| Formula | Symmetry | System | Functional | Remark | Result |
|---|---|---|---|---|---|
| Al | Fm-3m | free-standing 0.46 nm diameter [110] nanowire, 3 atoms per repeat | r2SCAN meta-GGA | this method missed its lab check on elements' work functions | work function 4.55 eV |
| bismuth-doped germanium (Fd-3m) with a substitutional dopant concentration of 8.1×10²⁰ cm⁻³ (1.85 at.%) | - | neutral dopants in a periodic supercell, lattice constants fixed at the undoped r2SCAN values, -43m site symmetry | r2SCAN meta-GGA | not checked against measurements | interatomic distance from Bi averaged over its first nearest neighbors (1NN) 2.681 Å; Bi off-center displacement 0.00 Å; average bond length of the replaced host atom before doping 2.458 Å |